Q: What does DFT-r2SCAN give for NbW2Mo8 (C2/m)?
A: The shortest distance from Nb to its first shell of neighbours is 2.759 Å and the longest distance from Nb to its first shell of neighbours is 2.772 Å.

Q: What does DFT-r2SCAN give for V9Nb2 (C2/m)?
A: The shortest distance from Nb to its first shell of neighbours is 2.653 Å and the longest distance from Nb to its first shell of neighbours is 2.685 Å.

Task: estimate the DFT-HSE06 result for m-lanthanum orthoniobate.
Answer: shortest distance from Nb to its first shell of neighbours 1.839 Å and longest distance from Nb to its first shell of neighbours 1.889 Å